Computed values

Crystal & Symmetry & System & Functional & Remark & Result \\
\hline
PdNb$_{2}$S$_{6}$ (palladium niobium sulfide) & No. 12 & N substituting for S (site 1 of 3), site fraction 1/18 & r²SCAN & - & density of electronic states g(E) within roughly 0.4 eV on either side of the Fermi level 0.203 states/eV per atom \\
NdB3O6 & C2/c & (100) surface, 7.9 Å film & GGA-PBEsol & - & largest atomic spin magnetic moment 2.903 μ_B \\
Rb$_{2}$K$_{2}$Zn$_{2}$SiGe & No. 38 & - & AM05 & - & V/N 32 Å³/atom \\
Ti$_{2}$ZnN MAX phase & - & Au substituting for Ti, doped with 6.25% gold & GGA-PBEsol & - & density of electronic states g(E) within roughly 0.4 eV on either side of the Fermi level 0.540 states/eV per atom \\
La$_{2}$Ir$_{2}$Pt$_{2}$P$_{3}$ (lanthanum iridium platinum phosphide) & No. 119 & As substituting for P (5-fold site), site fraction 1/12 & HSE & - & energy of substitution 0.6 eV \\
Ca$_{3}$InN$_{3}$ (calcium indium nitride) & No. 63 & neutral Ca monovacancy (site 2 of 2), simulation box of 28 atoms & TASK & - & cell spin magnetic moment 2 μ_B; largest atomic spin magnetic moment 0.330 μ_B \\
L-Mg$_{2}$NF & - & (001) facet, film 10.0 angstroms in thickness & HSE12s & - & valence band maximum below the vacuum level 4.7 eV \\
Sc$_{4}$InAl$_{2}$N$_{7}$ (scandium indium aluminum nitride) & No. 8 & neutral Sc monovacancy (site 4 of 4), simulation box of 42 atoms & r²SCAN & doubtful: the moment doesn't fit the electron count, so bands are partly filled on this k-mesh & cell spin magnetic moment 1.179 μ_B; largest atomic spin magnetic moment 0.487 μ_B \\
D022 vanadium trialuminide & - & - & WC & - & density of electronic states g(E) within roughly 0.4 eV on either side of the Fermi level 0.294 states/eV per atom \\
Ba$_{4}$Mg$_{4}$PbGe$_{3}$ (barium magnesium lead germanide) & No. 107 & - & GGA-PBEsol & - & formation energy per atom -0.6 eV/atom \\
Ga4Al2NP5 & P3m1 & neutral Ga vacancy (site 1 of 4), 36-atom cell & HSE & doubtful: the moment doesn't fit the electron count, so bands are partly filled on this k-mesh & calculated E$_{LUMO}$ − E$_{HOMO}$ 0.000 eV; cell spin magnetic moment 2 μ_B; largest atomic spin magnetic moment 0.264 μ_B \\
MgIn$_{4}$Ga$_{4}$ intermetallic & No. 139 & - & GGA-PBEsol & - & lowest q = 0 optical phonon frequency ν$_{opt}$ (minus sign if imaginary) 16.88 cm⁻¹ \\
HfPtSi (hafnium platinum silicide) & No. 11 & neutral Pt monovacancy (next to 6 Hf, 2 Pt and 4 Si), 36-site supercell, all Δμ = 0 relative to the elemental phases & r²SCAN+SOC & doubtful: it includes the strain energy of another functional's geometry & formation energy E$_{f}$ 2.9 eV \\
Al$_{6}$Ge$_{5}$ (aluminum germanide) & No. 167 & Br substituting for Ge (4-fold site), site fraction 1/20 & PET-OMAD-S (machine-learned potential) & - & energy of substitution 0.0 eV \\
FePt$_{3}$Ga intermetallic & No. 15 & - & r²SCAN & - & density of electronic states g(E) within roughly 0.2 eV on either side of the Fermi level 0.410 states/eV per atom; spin polarization around the Fermi energy -24.81 %; largest atomic spin magnetic moment 3.410 μ_B \\
MgCu4Sn-type MgYNi$_{4}$ & - & neutral Mg monovacancy, 24-site supercell, all Δμ = 0 relative to the elemental phases & r²SCAN+rVV10 & - & formation energy E$_{f}$ 1.4 eV \\